Calculated properties

formula	symmetry	method	remark	excess enthalpy over a mechanical mixture of I4/mcm PdPb2 and I4/mcm AuPb2 [meV/atom]
tetragonal PdAuPb4	I422	RPBE	doubtful: the cell and its end members may not have kept one structure	2.798